Computed values

Crystal	Symmetry	Case	Functional	Electron effective mass [mₑ]	expt.
TaSbO₅	Pm	-	DFT (PBEsol)	0.48	-
4H-SiC	-	under uniaxial strain of +2% in the [0001] direction	DFT (PBE)	0.35	unstrained SiC (4H, P63mc): electron mass 0.36 m_e (conductivity)